Computed values

compound, space group, case, functional, result, experiment
cubic Mn2RuSn, #216, -, r²SCAN, volumetric mass density 8.713 g cm⁻³; mean NN distance 2.733 Å; a-axis length 6.311 Å; Ru-site bond length averaged over the 8 nearest neighbours 2.733 Å, -
Hf4Si4TaW3, #121, "biaxial ε_∥ = -2.25%, (001) plane", GGA-PBEsol, lowest q = 0 optical phonon frequency ν_opt (minus sign if imaginary) -37.33 cm-1, -
AgGe2NaPt, #119, -, GGA-PBEsol, volumetric mass density 8.154 g cm⁻³; mean NN distance 2.670 Å; a-axis length 4.348 Å; unit cell dimension c 10.15 Å; Na-site bond length averaged over the 16 nearest neighbours 3.329 Å, -
Ga4HfSb4Ti3, #107, -, vdW-DF-cx, electronic DOS in a window of about ±0.4 eV centered on the Fermi energy 0.782 states/eV per atom, -
Pb3O4, P21/c, -, vdW-DF3-opt1, calculated band gap 2.01 eV, "Pb3O4 (red lead, P42/mbc): band gap = 2.14 eV"
rubidium calcium tribromide, #221, -, HSE, calculated band gap 5.23 eV, -
F6GaInMn, #149, "biaxial ε_∥ = -1.5%, (0001) plane", mTASK, maximum atom-resolved spin moment 4.742 Bohr magnetons, -
CuAu-ordered AlAs2Ga, -, -, HSE, calculated lowest direct bandgap 1.954 eV, -